| formula | space group | method | remark | K0 [GPa] |
|---|---|---|---|---|
| TlPN2 | Fd-3m | rVV10 | - | 174 |
| RbNaTl2BrCl3 | Pm | PET-OMAD-S (machine-learned potential) | - | 17 |
| LaRhSi | P4/nmm | DFT-PBEsol | - | 68 |
| Mo2PtRh | I4/mmm | MACE-MPA-0 (machine-learned potential) | - | 283 |
| Ba2AuN | R-3m | DFT-PBEsol | - | 43 |
| VCrNi8 | P4/m | MACE-MPA-0 (machine-learned potential) | - | 204 |
| Hg3S2Te | R3m | Stillinger-Weber (force field) | - | 56 |
| Mg3Y2Lu | P4/mmm | MACE-MPA-0 (machine-learned potential) | - | 44 |
| ScCoFeGe2 | I-4m2 | DFT (LDA) | - | 161 |
| HfTaPd10 | C2/m | PET-MAD-S 1.6 (machine-learned potential) | - | 161 |
| ZrTiAgIn | P4mm | DFT-PBEsol | - | 114 |
| BaCu2SiS4 | I-42m | DFT-PBEsol | - | 68 |
| MgAs2O4 | C2/m | MACE-MPA-0 (machine-learned potential) | - | 30 |
| Ru2ZnAl3 | Cmmm | PET-OMAD-S (machine-learned potential) | doubtful: the cell is unstable against strain in DFT | 167 |
| In2Ga2AlP5 | I-4m2 | DFT-r2SCAN | - | 80 |
| InAl2GaAs2Sb2 | Pm | PET-OMAD-S (machine-learned potential) | - | 54 |